{"formula": "Ta diffusion in the Rh bulk", "xc": "r²SCAN", "remark": "this method missed its lab check", "E_m of the substitutional Ta–Rh vacancy pair [eV]": 2.01}